Computed values

gaseous P(NH2)2, name: diamidophosphorus by binary-encounter-Bethe (BEB) theory on G0W0 levels//ωB97X-D3(BJ) (remark: not checked against measurements) -> total cross section for ionization by electron impact at 8 eV 0.199 Å², total cross section for ionization by electron impact at 10 eV 0.595 Å², total cross section for ionization by electron impact at 12 eV 1.20 Å², total cross section for ionization by electron impact at 15 eV 2.42 Å², total cross section for ionization by electron impact at 20 eV 4.39 Å², total cross section for ionization by electron impact at 30 eV 7.19 Å²
cristobalite-like germanium diselenide (I-42d), substitutional manganese on the germanium site (MnGe) by DD-RSH-CAM (remark: a further charge may be stable; this method missed its lab check) -> maximum stable charge state, q_max 1 e, lower end of the stable charge-state range -2 e
aqueous equilibrium [Cu(C10H12N2O8)]²⁻ + H2O ⇌ [Cu(C10H12N2O8)(OH)]³⁻ + H⁺, ligand, in any protonation state: ethylenediaminetetraacetate by r2SCAN-D4/SMD//B3LYP-D4 with 12 explicit outer waters (remark: the same calculation in ωB97M-V/SMD missed its lab check; the method's mean absolute error on like measurements is 2.6 log units) -> negative base-10 logarithm of the acid dissociation constant at 25 °C 8.6
MgO (magnesium oxide) (Fm-3m), vacancy on the magnesium sublattice neighboring substitutional sodium on the magnesium site (VMg–NaMg), charge 0, spin 3/2, about Cs symmetry, nucleus: O with 5 Mg at 2.13 to 2.22 Å, 2.9 Å from the atom with the most spin by DD-PBE0 on HSE06 geometries -> ¹⁷O isotropic hyperfine coupling constant -17.1 MHz, uniaxial hyperfine constant b of the oxygen-17 nucleus (A∥ = a + 2b) -41.1 MHz, ¹⁷O NQCC -15.7 MHz, net spin within the atom's Voronoi cell 0.836 electrons
surface reaction HI(ads) + F(ads) → HF(ads) + I(ads) on Mo(110) bearing 10.7 preadsorbed F per nm², 1.12 nm² cell by r2SCAN+rVV10//rev-vdW-DF2 (remark: not checked against measurements; an adsorbed state may be short-lived; the layer rearranges into a higher form than its reference, and a lower one may exist; the layer has a lower arrangement that the search missed) -> surface reaction energy ΔE, each adsorbate in its own cell -1.11 eV
adsorbate-free GaN(10-10), reaction N2H4 → NHNH2* + H* (dissociative adsorption), 0.99 nm² cell by r2SCAN+rVV10 (remark: not checked against measurements) -> energy of adsorption before reaction, with negative values for bound states -2.14 eV, overall reaction energy, from the separated reactants to the product -2.62 eV, energy change from the separated reactants to the product, at the best site located -3.12 eV
an O vacancy holding one H in amorphous Sn-Zn oxide (Sn:Zn = 2:1), Fermi level at the conduction band minimum, against ½O2 and ½H2 by HSE06 (remark: a learned potential made the glass; not checked against measurements; some of its traps are shallow in r2SCAN, and may ionise in a larger cell; at some sites another trap is over 1 eV lower) -> std. dev. of formation energy over sites, q = -1 0.71 eV
Aurivillius-phase strontium bismuth tantalate (Cmc21), substitutional tin on the tantalum site (SnTa) by r2SCAN -> shortest Sn–O bond length, q = +1 2.01 angstrom, Sn off-site displacement, q = +1 0.07 angstrom, shortest Sn–O bond length, q = -1 2.01 angstrom, Sn off-site displacement, q = -1 0.03 angstrom
HfSiO4 (hafnium silicate) (I41/amd), substitutional titanium on the hafnium site neighboring substitutional fluorine on the oxygen site (TiHf–FO), charge 0, spin 1/2, about Cs symmetry, nucleus: Si with 4 O at 1.63 to 1.64 Å, 3.58 Å from the atom with the most spin by PBEsol on HSE06 geometries (remark: the isotropic part lacks core polarization) -> Si-29 contact hyperfine constant -5.55 MHz, ²⁹Si dipolar hyperfine coupling T (A∥ = a_iso + 2T) -0.48 MHz
silylated SiO2 (α-cristobalite, (101) face) with 2.4 –OSi(CH₃)₃ and 2.4 residual OH per nm², C atom (in a molecule with no bond to the surface; bonded to 2 H, O and C; one of 3 alike) of intact adsorbed (3-aminopropyl)triethoxysilane, coverage 0.61 per nm² by r2SCAN ΔSCF on r2SCAN+rVV10 geometries (remark: not checked against measurements; one of several forms of this termination) -> core-level C 1s binding-energy shift (relative to C bonded to 2 H, O and C in gaseous APTES) -0.32 eV, initial-state part of the C 1s shift (relative to C bonded to 2 H, O and C in gaseous APTES) 0.22 eV, final-state (screening) part of the C 1s shift (relative to C bonded to 2 H, O and C in gaseous APTES) -0.54 eV
Si0.5Ge0.5(100)-2×1 with one H saturating the dangling bond of each dimer atom, etch step (*Si)Ge(OH)3 + H2O(g) → *SiH + Ge(OH)4(g) (H2O breaking the last Ge-Si back bond; once the site has reacted with 2 H2O), at the Ge that starts bonded to O at 1.78, O at 1.79, O at 1.80 and Si at 2.39 Å, whose 2.39 Å bond breaks, 1.22 nm² cell by RPBE//r2SCAN+rVV10 (remark: r2SCAN+rVV10 missed its lab check on barriers; a lower path may exist; one random arrangement of the alloy) -> E(TS) − E(adsorbed reactants) 1.80 eV, TS energy relative to isolated reactants 1.64 eV
amorphous indium-zinc oxide (5:1 In:Zn), O atom (bonded to 4 In; 3.68 Å from the defect) at interstitial H (charge -1; as a hydroxyl; nearest metals In at 2.4 Å, Zn at 2.5 Å, In at 2.7 Å, In at 2.9 Å and In at 2.9 Å) by r2SCAN (remark: such values missed their lab check; a learned potential made the glass; it may ionize in a larger cell; metals trap two of the electrons, and in HSE06 such forms are almost never as stable as charge +1) -> C_Q (e²qQ/h) of ¹⁷O 1.79 MHz, asymmetry ηQ of the quadrupole coupling tensor 0.17
the third intermediate in the aqueous cleavage of the Si-N bond of SiF3-N(CH3)SiH3 (a cluster model of SiCN) by HF2⁻, 3 further explicit waters, etchant at 1 mol/L, associative path; at this point: adduct by ωB97M-V/SMD//B3LYP-D4 -> bond order (Wiberg) of the Si–N linkage to the departing fragment 0.42, IAO net charge q(Si) of the central atom 1.96 e, charge of the departing N atom in the intrinsic atomic orbital basis -0.80 e, Si-O WBO (newly formed bond) 0.49
amorphous InGaZnO_x (In/Ga/Zn molar ratio 5/1/6), O atom (bonded to 1 Ga and 2 Zn; 1.74 Å from the defect) at interstitial H (charge -1; as a hydroxyl; nearest metals Zn at 2.5 Å, Zn at 2.6 Å, Ga at 2.6 Å, Zn at 2.7 Å and Zn at 3.0 Å) by LAK on r2SCAN geometries (remark: such values missed their lab check; a learned potential made the glass; it may ionize in a larger cell; metals trap two of the electrons, and in HSE06 such forms are almost never as stable as charge +1; includes a lasting rearrangement of the glass) -> C_Q (e²qQ/h) of ¹⁷O 4.04 MHz
glassy In2O3, O atom (bonded to 5 In; to 3 In without the defect; 3.09 Å from the defect) at interstitial H (charge -1; as a hydroxyl; nearest metals In at 2.4 Å, In at 2.5 Å, In at 2.7 Å, In at 2.9 Å and In at 2.9 Å) by LAK on r2SCAN geometries (remark: such values missed their lab check; a learned potential made the glass; it may ionize in a larger cell; metals trap two of the electrons, and in HSE06 such forms are almost never as stable as charge +1; includes a lasting rearrangement of the glass) -> C_Q (e²qQ/h) of ¹⁷O -1.38 MHz
monoclinic hafnium oxide (P21/c), substitutional titanium on the hafnium site neighboring substitutional lutetium on the hafnium site (TiHf–LuHf), charge 0, spin 1/2, about C1 symmetry, nucleus: O with 3 Hf at 2.04 to 2.18 Å, 2.74 Å from the atom with the most spin by r2SCAN on HSE06 geometries (remark: in a test radical the isotropic part was over 25% off the all-electron value) -> ¹⁷O isotropic hyperfine coupling constant -11.0 MHz, uniaxial hyperfine constant b of the oxygen-17 nucleus (A∥ = a + 2b) -9.75 MHz
the gas-phase ligand exchange Pt(CH2CHCH2)2 + Ga(CH3)3 → Pt(CH2CHCH2)(CH3) + Ga(CH2CHCH2)(CH3)2 by ωB97M-V//ωB97X-D3(BJ) -> Eckart tunneling correction factor for the highest transition state at 100 °C 1, Eckart tunneling correction factor for the highest transition state at 200 °C 1, Eckart tunneling correction factor for the highest transition state at 300 °C 1, Eckart tunneling correction factor for the highest transition state at 400 °C 1
N on Si's site near the interface of SiO2 on Si(001), 1.5 Å into the Si from interface 2, at a site bonded to 2 O + 2 Si by HSE06 (remark: one site in one model; one charge is only metastable; a nearby site is lower; a lower state of another sort isn't counted; this method missed its lab check) -> charge transition level above the Si VBM for -3 → -2, at the fixed geometry of the initial charge state 1.14 eV, ionic relaxation energy in charge state -2 after a vertical transition from charge state -3 0.31 eV, configuration-coordinate difference ΔQ between the -2 and -3 charge states 3.2 amu^½ Å
amorphous Ga-Zn oxide (Ga:Zn = 2:1), Zn atom (bonded to 4 O at 1.86 to 2.04 Å), defect-free, quenched sample 6 by r2SCAN with semicore states (remark: such values missed their lab check; a learned potential made the glass) -> QCC C_Q for Zn-67 24.1 MHz
gas-phase dissociative ionization e⁻ + ScCl2(OtBu) → ScCl2 + OtBu⁺ (rearranged) + 2 e⁻ by PBE0-D3(BJ)//ωB97X-D3(BJ) (remark: not checked against measurements) -> thermochemical threshold Eth(0 K) 11.03 eV
thermal atomic layer deposition of ZrAl3 on the Al-terminated (110) surface of D0₂₃ ZrAl3 using sequential ZrBr4, AlCl3 and H2 pulses, doses: 10 Pa for 2 s then 100 Pa for 10 s then 100 Pa for 10 s, with 5 s purges by a mean-field microkinetic model on r2SCAN+rVV10//rev-vdW-DF2 (worse than guessing on published processes) (remark: this model missed its lab check; no growth of ZrAl3; that may be false, as this functional puts deposition too far uphill) -> net Al gain per ALD cycle at a substrate temperature of 100 °C 0.00 atoms/nm², net Zr gain per ALD cycle at a substrate temperature of 100 °C 0.00 atoms/nm², net Al gain per ALD cycle at a substrate temperature of 300 °C 0.00 atoms/nm², net Zr gain per ALD cycle at a substrate temperature of 300 °C 0.00 atoms/nm², net Al gain per ALD cycle at a substrate temperature of 400 °C -0.15 atoms/nm², net Zr gain per ALD cycle at a substrate temperature of 400 °C -0.050 atoms/nm²
glassy InGaZnO4, In atom (neighbours O at 2.00, 2.13 and 2.15 Å; H at 1.73 Å; nearest metal Zn at 3.29 Å; 1.73 Å from the defect) at an O vacancy with one H 3.5 Å away (charge -1; as H on metal; the missing O was bonded to 3 In and 1 Zn; the metals nearest to the vacant site are Zn at 1.5 Å, Zn at 1.7 Å, Zn at 1.8 Å, Zn at 2.4 Å and Zn at 3.2 Å) by r2SCAN (remark: not checked against measurements; a learned potential made the glass; metals trap two of the electrons, and in HSE06 such forms are almost never as stable as charge +1; includes a lasting rearrangement of the glass; without the cell's charged background, about 0.2 eV higher per unit of positive charge; with the core hole its sign may differ) -> In 1s BE shift (initial state only) vs. mean In BE of the defect-free film 0.01 eV, initial-state In 1s core-level shift (CLS) from the same atom's binding energy in the pristine structure 0.09 eV
the gas-phase ligand exchange RhF6 + SiH(CH3)3 → RhHF5 + SiF(CH3)3 by CCSD(T)//ωB97X-D3(BJ) (remark: not checked against measurements; a large T1 diagnostic; a species has a lower, rearranged form) -> H(products) − H(reactants) at 298 K -200.0 kJ mol⁻¹
zircon-type ZrSiO4, vacancy on the zirconium sublattice (VZr), net spin 1 μB at charge -3 and 0 μB at charge -4 by HISS + one-dimensional multiphonon theory with HSE06 coupling (remark: one charge is never the lowest (negative U); the carrier changes its orbital on the way; from an extrapolated curve; near or past the s-wave limit, so it only shows fast capture; such values missed their lab check badly, and real capture can be far faster) -> σp (direct multiphonon, 300 K, q = -4) 1.2e-13 cm²
gas-phase ion-pair formation e⁻ + GaCl2(hfac) → GaCl2⁺ + hfac⁻ + e⁻, hfac: hexafluoroacetylacetonato by PBE0-D3(BJ)//ωB97X-D3(BJ) (remark: not checked against measurements) -> thermochemical threshold Eth(0 K) 8.49 eV
amorphous Ga-Zn oxide (Ga:Zn = 1:2), Zn atom (bonded to 4 O; 3.69 Å from the defect) at an O vacancy (charge +2; the missing O was bonded to 1 Ga and 3 Zn; nearest metals Zn at 2.5 Å, Zn at 2.7 Å, Zn at 2.8 Å, Zn at 2.9 Å and Ga at 3.0 Å) by r2SCAN (remark: not checked against measurements; a learned potential made the glass; includes a lasting rearrangement of the glass; without the cell's charged background, about 0.2 eV higher per unit of positive charge; with the core hole its sign may differ) -> Zn 1s BE shift (initial state only) vs. mean Zn BE of the defect-free film -0.07 eV, initial-state Zn 1s core-level shift (CLS) from the same atom's binding energy in the pristine structure -0.20 eV
AlH2(CH2CHCH2) adsorbate on NiAl(100), Al-terminated by detailed balance with unit sticking on rev-vdW-DF2 (remark: this method missed its lab check on binding energies; some starts fell apart, so it may be short-lived) -> common logarithm of the desorption rate coefficient k_des in s⁻¹ at 200 °C -15.7, common logarithm of the desorption rate coefficient k_des in s⁻¹ at 300 °C -9.6, common logarithm of the desorption rate coefficient k_des in s⁻¹ at 400 °C -5.4
Al2SbAs (P-4m2), carbon at an interstitial site (C_i), an ordered alloy by HSE06 (remark: a lower state may be missing; spin-orbit coupling matters here, and is left out; this method missed its lab check) -> (0/1+) CTL above the VBM 0.16 eV, (0/1+) CTL below the CBM 1.18 eV, (1-/0) CTL above the VBM 0.95 eV, (1-/0) CTL below the CBM 0.39 eV
hydroxylated α-Al2O3(0001), with 5.1 terminal OH and 5.1 bridging OH per nm², recoil ejection of OH from the surface, kick along the outward normal to the group OH as a whole, which has 1 O-Al bond to the surface and whose O lies 0.61 Å below the highest atom, 1.37 nm² cell at 0 K, one trajectory after a recoil of 6.835 eV by r2SCAN molecular dynamics -> normal component of the OH kinetic energy after 6.39 fs 5.13 eV, normal component of the OH kinetic energy after 14.08 fs 3.13 eV, normal component of the OH kinetic energy after 23.03 fs 1.82 eV, normal component of the OH kinetic energy after 36.53 fs 1.07 eV, normal component of the OH kinetic energy after 51.53 fs 0.72 eV
fluorinated wurtzite ZnO(10-10), with 11.9 F per nm², C atom (bonded to 2 O and C) of intact adsorbed acetic acid, coverage 0.75 per nm² by PBEsol ΔSCF on r2SCAN+rVV10 geometries (remark: its lab check passed, but had no case like this; the surface is metastable, as it has a lower form; less sure, as electrons probably drifted into a level that the hole pulls down) -> BE(C 1s) relative to E_vac of the surface prior to adsorption (single-line experimental calibration) 295.20 eV
diamond-cubic Ge (Fd-3m), C on Ge's site next to N on Ge's site, at the measured lattice, charge -1, C3v symmetry, local vibrational mode: the 3rd highest of 3, shared by the defect's N and C by r2SCAN (remark: the cell may be too small) -> fraction of the mode's kinetic energy on a Ge atom 1.95 Å from the defect's N atom (2nd largest fraction among 3 such atoms) 0.02, squared amplitude of the normalised mass-weighted eigenvector on a Ge atom 1.95 Å from the defect N, 3rd largest of 3 such values 0.02, vibration angle of the defect's C atom from a ⟨111⟩ direction 0 deg
elementary step Si2H6* → SiH3SiH2* + H* on the Co/Si-terminated CoSi(100) surface precovered by 2.6 acac nm⁻², 1.56 nm² cell, acac: acetylacetonate by harmonic transition-state theory on optB88-vdW//rev-vdW-DF2 (remark: the same calculation in rev-vdW-DF2 missed its lab check on clean surfaces' barriers) -> log10 of the reverse reaction rate per site in s⁻¹ at unit coverages and 300 °C 8.7, log10(reaction probability per collision from the gas) at 300 °C, site blocking by the layer ignored -1.9